DFT results

Task: estimate the PET-OMat-S (machine-learned potential) result for CoCrMn<sub>2</sub> [Fm-3m] (biaxial ε<sub>∥</sub> = +0.8%, (110) plane).
Answer: energy relative to the unstrained structure 1.387 meV atom⁻¹ and mean in-plane stress σ<sub>∥</sub> (positive = tensile) 2.345 GPa

Task: estimate the DFT-HSE06 result for LiMoO<sub>4</sub>Rb [P6<sub>3</sub>].
Answer: calculated band-gap energy 6.2 eV

Q: What does DFT-r2SCAN give for La<sub>2</sub>MgSe<sub>6</sub>Si [R-3] (remark: doubtful: two programs disagree under PBEsol)?
A: The elastic modulus C<sub>12</sub> is 49.86 GPa.

Task: estimate the DFT-HSE06 result for Zn2Sb2O7 [C2/m].
Answer: calculated band-gap energy 3.3 eV